Calculated properties

With DFT-PBEsol, we obtain for B₂Ir₃Sr in P6/mmm, hexagonal (lattice fixed to that of BaIr₃B₂) (remark: without LO-TO splitting) a highest phonon wavenumber at q = 0 (without LO–TO splitting) of 620 1/cm.

Calculations on P₄Sc₃V in P3m1, trigonal with DFT-PBEsol yield a N(E) within ~0.2 eV of E_F of 0.358 states/eV per atom, a shear modulus (VRH average) of 73.06 GPa, a VRH Young's modulus of 181.6 GPa, an elastic tensor component C11 of 185.3 GPa, an elastic tensor component C12 of 65.29 GPa and an elastic tensor component C13 of 87.18 GPa.